Simulation summary

| Formula | Symmetry | System | Theory | Remark | Result |
|---|---|---|---|---|---|
| rubidium lithium gold hydride Rb$_2$LiAuH$_6$ | I4/mmm | -1% uniaxial strain along [100] | r²SCAN | - | energy relative to the unstrained cell 0.214 meV/atom; uniaxial stress, positive in tension -0.311 GPa |
| Mo$_3$Ru$_3$AgAl intermetallic | Pmm2 | +1.5% shear strain between [010] and [001] | MACE-MPA-0 (machine-learned potential) | - | energy relative to the unstrained cell 0.406 meV/atom; shear stress 0.583 GPa |
| cadmium mercury sulfide CdHg$_3$S$_4$ | R3m | +2.4% uniaxial strain along [11-20] | PBEsol | - | energy relative to the unstrained cell 2.010 meV/atom; uniaxial stress, positive in tension 1.114 GPa |
| scandium indium aluminum nitride ScIn$_3$AlN$_5$ | Imm2 | +2% biaxial strain in the (001) plane | r²SCAN | - | energy relative to the unstrained cell 4.658 meV/atom; mean in-plane stress, positive in tension 2.585 GPa |
| MnGaAl$_3$ intermetallic | Imma | +1.5% biaxial strain in the (001) plane | PET-OMat-S (machine-learned potential) | - | energy relative to the unstrained cell 4.472 meV/atom; mean in-plane stress, positive in tension 2.976 GPa |
| Ag$_2$Al$_2$S$_3$Te | C2 | +0.8% uniaxial strain along [001] | r²SCAN | - | energy relative to the unstrained cell 0.176 meV/atom; uniaxial stress, positive in tension 0.312 GPa |
| O$_2$Ti-B | - | -1% uniaxial strain along [100] | CHGNet 0.3.0 (machine-learned potential) | - | energy relative to the unstrained cell 0.525 meV/atom; uniaxial stress, positive in tension -1.361 GPa |
| AlAs$_3$Ga$_3$P | Pmm2 | +3% uniaxial strain along [100] | PBEsol+D3(BJ) | - | energy relative to the unstrained cell 6.770 meV/atom; uniaxial stress, positive in tension 3.285 GPa |
| TaZn$_7$ intermetallic | Fm$\bar{3}$m | -1.5% uniaxial strain along [111] | OFR2 | doubtful | energy relative to the unstrained cell 2.078 meV/atom |
| V6MoFe | P4/mmm | +2.4% biaxial strain in the (001) plane | PET-OMat-S (machine-learned potential) | - | energy relative to the unstrained cell 15.07 meV/atom; mean in-plane stress, positive in tension 7.417 GPa |
| lanthanum tantalum sulfide La$_3$TaS$_7$ | Cmcm | +2% biaxial strain in the (001) plane | PET-OMAD-S+D3(BJ) (machine-learned potential) | - | energy relative to the unstrained cell 5.854 meV/atom; mean in-plane stress, positive in tension 2.010 GPa |
| Ag2GeS3 | Cmc21 | -3.6% uniaxial strain along [010], other dimensions held | PBEsol | - | energy relative to the unstrained cell 8.925 meV/atom; uniaxial stress, positive in tension -3.477 GPa |
| As$_2$Ga$_2$S$_3$Te$_3$ | R3m | -0.5% biaxial strain in the (0001) plane | rev-vdW-DF2 | - | energy relative to the unstrained cell 0.403 meV/atom; mean in-plane stress, positive in tension -0.562 GPa |
| Ag$_3$Al$_5$ intermetallic | Cm | +1% biaxial strain in the (001) plane | PET-MAD-S 1.6 (machine-learned potential) | - | energy relative to the unstrained cell 1.298 meV/atom; mean in-plane stress, positive in tension 1.283 GPa |
| InSb$_2$Sn | P4/mmm | -3% biaxial strain in the (001) plane | HISS | doubtful | energy relative to the unstrained cell 29.49 meV/atom |
| B20 CoSi | - | +1% uniaxial strain along [111] | GFN1-xTB (tight binding) | - | energy relative to the unstrained cell 0.638 meV/atom; uniaxial stress, positive in tension 1.742 GPa |
| L12 Fe$_3$Ge | - | +2% uniaxial strain along [001] | MACE-MPA-0 (machine-learned potential) | - | energy relative to the unstrained cell 1.306 meV/atom; uniaxial stress, positive in tension 1.747 GPa |
| C$_6$H$_8$N$_{10}$O$_{10}$ | P$\bar{1}$ | -1.6% biaxial strain in the (010) plane | r2SCAN+D3(BJ) | - | energy relative to the unstrained cell 0.650 meV/atom; mean in-plane stress, positive in tension -0.676 GPa |
| CdGeSe$_4$Zn | I$\bar{4}$ | -4.5% biaxial strain in the (001) plane, other dimensions held | MACE-MPA-0 (machine-learned potential) | - | energy relative to the unstrained cell 32.36 meV/atom; mean in-plane stress, positive in tension -4.953 GPa |
| SnSi4 | I-4m2 | -1% biaxial strain in the (001) plane | PBEsol | - | energy relative to the unstrained cell 1.998 meV/atom; mean in-plane stress, positive in tension -1.427 GPa |
| CHf$_6$N$_5$ | C2/m | -2.4% uniaxial strain along [010] | MACE-MPA-0 (machine-learned potential) | - | energy relative to the unstrained cell 8.332 meV/atom; uniaxial stress, positive in tension -9.598 GPa |
| SnO2 | Fd-3m | +1.5% shear strain between [110] and [001] | PBEsol | - | energy relative to the unstrained cell 0.737 meV/atom; shear stress 1.065 GPa |
| SeSn$_2$Te | - | freestanding sheet, +1.2% biaxial strain in its plane | PBEsol | - | energy relative to the unstrained cell 2.382 meV/atom; mean in-plane stress, positive in tension 1.433 N/m |
| CaCu$_3$PdZn$_2$ intermetallic | Fmm2 | -0.8% biaxial strain in the (001) plane | r²SCAN | - | energy relative to the unstrained cell 1.121 meV/atom; mean in-plane stress, positive in tension -1.513 GPa |
| Ti$_7$Mo$_6$ intermetallic | R$\bar{3}$m | -0.75% biaxial strain in the (0001) plane | EAM (force field) | - | energy relative to the unstrained cell 1.374 meV/atom; mean in-plane stress, positive in tension -1.668 GPa |
| La3IrNi2Pb3 | P-62m | -2.25% biaxial strain in the (0001) plane, other dimensions held | PET-MAD-S 1.6 (machine-learned potential) | - | energy relative to the unstrained cell 13.24 meV/atom; mean in-plane stress, positive in tension -3.975 GPa |
| lead zirconium tin oxide Pb$_2$ZrSnO$_6$ | Pm | +0.75% biaxial strain in the (001) plane | PBEsol | - | energy relative to the unstrained cell 0.974 meV/atom; mean in-plane stress, positive in tension 1.725 GPa |
| La3Li2Sn2 | Immm | -2.4% biaxial strain in the (001) plane | PET-MAD-S 1.6 (machine-learned potential) | - | energy relative to the unstrained cell 7.498 meV/atom; mean in-plane stress, positive in tension -1.431 GPa |
| MgPbSe$_2$Sn$_3$Te$_3$ | Amm2 | -0.5% biaxial strain in the (001) plane | PBEsol | doubtful | energy relative to the unstrained cell 0.767 meV/atom |
| CdHgSeTe$_4$Zn$_3$ | Pm | +3% uniaxial strain along [010] | Stillinger-Weber (force field) | - | energy relative to the unstrained cell 4.600 meV/atom; uniaxial stress, positive in tension 1.735 GPa |
| molybdenum vanadium rhenium telluride Mo$_2$VReTe$_8$ | Imm2 | -1% biaxial strain in the (010) plane | r2SCAN+rVV10 | - | energy relative to the unstrained cell 2.535 meV/atom; mean in-plane stress, positive in tension -1.564 GPa |
| Rh$_2$Ni$_3$ intermetallic | Immm | -0.75% biaxial strain in the (001) plane | PET-OMat-S (machine-learned potential) | - | energy relative to the unstrained cell 1.478 meV/atom; mean in-plane stress, positive in tension -2.592 GPa |